First-principles data

amorphous InGaZnO4 with 6.9 OH per nm², band of the bend of OH bonded to Ga and In (mixed with the bend of OH bonded to Ga; the lower in wavenumber of 2 such; one mode per cell) at the reacting site after the step O-AlCl2* + H2O → O-AlCl(OH)* + HCl (earlier: AlCl3 monomer binds at O-H and loses Cl as HCl), 1.2 nm² cell
functional: r2SCAN+rVV10
remark: such values missed their lab check in r2SCAN+rVV10; one small patch, and a learned potential made the glass; noisy force constants; the product may have lower forms
ν̃_harm: 878 cm-1
harmonic frequency ω of the deuterated analog (D for H): 642 cm-1

(101) surface of α-cristobalite SiO2 with 4.9 Q³ silanols/nm², band of the bend of OH bonded to Si (mixed with the motion of the slab's own bonds; the 3rd highest in wavenumber of 3 such; one mode per cell) at the reacting site after the step Ge-O-H* + HfCl4 → Ge-O-HfCl3* + HCl (earlier: GeCl4 binds at O-H and loses Cl as HCl, then H2O replaces the grafted group's Cl with OH, releasing HCl (three times)), 1.6 nm² supercell
functional: r2SCAN+rVV10
remark: such values missed their lab check in r2SCAN+rVV10; the product may have lower forms; less sure, as it couples to atoms that were held
ν̃_harm: 863 cm-1

H/Si(110) (H-capped everywhere but the reacting site), band of the bend of SiH bonded to Ge and two Si (2 modes per cell) at the reacting site after the step B2H6(g) → BH3* + BH3(g) (at two bonded surface atoms (bare Ge and bare Ge)), 1.3 nm² supercell
functional: DFT (PBEsol)
remark: the product may have lower forms
harmonic vibrational frequency (intensity-weighted average): 588 cm-1

InP, substitutional silicon impurity at the indium site neighboring a substitutional oxygen impurity at the phosphorus site, charge 0, Cs symmetry, local vibrational mode: the 3rd highest of 8
functional: PBEsol at r2SCAN's lattice
ω_harm (64-site cell, 1 k-point): 385 cm-1

4H-SiC, substitutional titanium impurity at the silicon site neighboring a substitutional magnesium impurity at the silicon site, 4H polytype, charge -1, C1 symmetry, local vibrational mode: the 2nd highest of 4, mostly of atoms other than the defect's Mg, in a phonon gap
functional: RPBE at r2SCAN's lattice
remark: its lab check passed, but had no case like this
ν_harm: 677 cm-1

hydroxylated (001) surface of monoclinic HfO2 with 7.6 bridging OH groups per nm², band of the bend of OH bonded to two Hf and Mo (the lower in wavenumber of 2 such; one mode per cell) at the reacting site before the step O-H* + O-MoO2Cl* → (O)2MoO2* + HCl (earlier: MoO2Cl2 binds at O-H and loses Cl as HCl), 1.1 nm² supercell
functional: rev-vdW-DF2
remark: such values missed their lab check in r2SCAN+rVV10; less sure, as it couples to atoms that were held
ν̃_harm: 583 cm-1

hexagonal GeO2, hydrogen at an interstitial site neighboring a substitutional nitrogen impurity at the oxygen site, charge 0, C1 symmetry, local vibrational mode: the 2nd highest of 3, a bend or wag of H across its bond to N
functional: PBEsol at r2SCAN's lattice
ν_harm: 1190 cm-1

AlN, substitutional magnesium impurity at the aluminum site neighboring a substitutional boron impurity at the aluminum site, charge 0, Cs symmetry, local vibrational mode: the 2nd highest of 3
functional: RPBE at r2SCAN's lattice
remark: may lie within the host's longitudinal optical band
ν_harm: 938 cm-1

adsorbate-free W(110), band of the skeletal bend at CH bonded to two C and two W (mixed with the skeletal bend at C bonded to two C, N and two W; one mode per cell) at the reacting site after the step aniline → NHPh* + H* (aniline dissociates at a bond to H), 1.1 nm² supercell
functional: r2SCAN+rVV10
remark: such values missed their lab check in r2SCAN+rVV10; the product may have lower forms
ν̃_harm: 559 cm-1
harmonic frequency ω of the deuterated analog (D for H): 537 cm-1

rhombohedral perovskite LaAlO3, hydrogen at an interstitial site neighboring an aluminum vacancy defect, charge -2, C1 symmetry, local vibrational mode: the only one, mainly a stretch of O-H
functional: PBEsol at r2SCAN's lattice
remark: the structure changed as it relaxed
ν_harm: 3277 cm-1

clean InAs(110), band of the antisymmetric Si-C stretch of CH3 bonded to Si (mixed with the rock of CH3 bonded to Si; one mode per cell) at the reacting site after the step SiMe3(NMe2) → SiMe3* + NMe2*, 1.6 nm² supercell
functional: r2SCAN+rVV10
remark: the product may have lower forms
ν̃_harm: 690 cm-1
harmonic frequency ω of the deuterated analog (D for H): 545 cm-1

molybdenite (MoS2) in P63/mmc, no. 194, hydrogen at an interstitial site neighboring a substitutional oxygen impurity at the sulfur site, 2H polytype, at the measured lattice, charge 0, Cs symmetry, local vibrational mode: the highest of 4, mainly a stretch of O-H
functional: r2SCAN meta-GGA
ν_harm: 3546 cm-1
wavenumber ν̃ in the harmonic approximation for ²H on the defect's H site: 2582 cm-1
harmonic frequency ω with the defect oxygen atom labeled as ¹⁸O instead of ¹⁶O: 3534 cm-1